{"formula": "As2 Ba2 Mg2 O1", "sg": "I4/mmm", "xc": "DFT-PBEsol", "formation energy per atom [eV per atom]": -1.48}
{"formula": "Be1 Hg1 Se5 Zn3", "sg": "C222", "case": "C2 site ordering, fraction of unlike pairs = 40%", "xc": "DFT-PBEsol", "remark": "doubtful: it relaxed to a cell whose proportions differ from the given one's by over 8%", "formation energy per atom [eV per atom]": -0.57}
{"formula": "Ba1 Pb1 Se3", "sg": "I4/mcm", "xc": "DFT-r2SCAN", "formation energy per atom [eV per atom]": -1.12}
{"formula": "Ag2CdSiSe2Te2", "sg": "Pm", "xc": "TM", "remark": "doubtful: it includes the strain energy of another functional's geometry", "formation energy per atom [eV per atom]": -0.14}
{"formula": "In2CS", "sg": "P-4m2", "xc": "DFT-r2SCAN", "formation energy per atom [eV per atom]": 0.02}
{"formula": "Zr4Ru", "sg": "R-3m", "xc": "SevenNet-0 (machine-learned potential)", "remark": "doubtful: it relaxed to a cell whose proportions differ from the given one's by over 8%", "formation energy per atom [eV per atom]": -0.16}
{"formula": "Mo1 Nb2 Ni1 Ti2", "sg": "P4mm", "xc": "DFT-PBEsol", "formation energy per atom [eV per atom]": -0.12}
{"formula": "O1 Sc4", "sg": "Cmce", "xc": "DFT-r2SCAN", "formation energy per atom [eV per atom]": -1.26}
{"formula": "Ni2 Rh1 Sc4 Zn1", "sg": "R-3m", "xc": "r2SCAN+rVV10", "formation energy per atom [eV per atom]": -0.60}
{"formula": "Pt3Ga2", "sg": "P-3m1", "xc": "DFT-PBEsol", "formation energy per atom [eV per atom]": -0.42}
{"formula": "P1 Sn1 Ti2", "sg": "P63/mmc", "xc": "DFT (LDA)", "formation energy per atom [eV per atom]": -0.90}
{"formula": "Ba1 Se3 Y2", "sg": "P-3m1", "case": "P-3m1 atomic arrangement", "xc": "TM", "remark": "doubtful: it includes the strain energy of another functional's geometry", "formation energy per atom [eV per atom]": -1.94}